Task: estimate the vdW-DF-C09 result for the (11-20) surface of WTa3C3 [#160] (4.6 Å thick film).
Answer: work function 3.85 eV

Task: estimate the PBEsol+SOC result for a (0001) slab of Co2Ir2Ru (thickness ≈ 10 Å, indices referred to the ordered cell, Cu substituted for the outermost Ir).
Answer: work function 4.60 eV

Task: estimate the N12 result for the (0001) surface of WCa3N3 [#176] (5.0 Å thick film).
Answer: work function 2.50 eV

Q: What does WC give for the (101) surface of PtIn4 [P4/nbm] (4.3 Å film)?
A: The work function is 4.06 eV.

Q: What does r²SCAN+SOC give for the (11-20) surface of ZrV3C4 [R-3m] (7.5 Å film)?
A: The work function is 3.72 eV.

Q: What does SG4 give for the (11-20) surface of Ga2Au2HfLa [#187] (6.7 Å thick film)?
A: The work function is 3.88 eV.

Task: estimate the r²SCAN+SOC result for the (100) surface of SnPtRuSc [#119] (4.3 Å thick film).
Answer: work function 3.68 eV

Task: estimate the HSEsol result for a (11-20) film of Ti2O3 (about 8 Å thick, with S for the outermost O).
Answer: work function 4.98 eV

Q: What does rMS-RPBEl give for the (10-10) surface of Al3CrLa3Ge2 [#189] (18.6 Å thick film)?
A: The work function is 2.44 eV.

Task: estimate the DFT (LDA) result for the (11-20) surface of BiCdSb [#156] (12.8 Å thick film).
Answer: work function 4.52 eV

Task: estimate the r²SCAN+SOC result for the (101) surface of Y2SiS [I41/amd] (10.1 Å film).
Answer: work function 4.05 eV

Task: estimate the HSE12 result for a (100) slab of SnAgNi2 (thickness ≈ 9 Å, indexed as {0001} in the underlying hexagonal cell, Sb substituted for the outermost Sn).
Answer: work function 4.59 eV